Computed values

formula	system	theory	remark	energy of the +1/0 transition level relative to the valence-band edge of Al0.25Ga0.75As [eV]	trap depth below the Al0.25Ga0.75As conduction band edge, +1/0 transition [eV]	energy of the 0/-1 transition level relative to the valence-band edge of GaAs [eV]	trap depth below the GaAs conduction band edge, 0/-1 transition [eV]	energy of the 0/-1 transition level relative to the valence-band edge of Al0.25Ga0.75As [eV]	trap depth below the Al0.25Ga0.75As conduction band edge, 0/-1 transition [eV]
V_As near the Al0.25Ga0.75As/GaAs(001) interface, with the Al0.25Ga0.75As pseudomorphic	3.5 Å inside the GaAs layer from interface no. 1, 4-fold Ga coordination	hybrid DFT (HSE06)	one site in one model; a metastable level; this method missed its lab check	0.89	0.68	0.60	0.65	0.74	0.83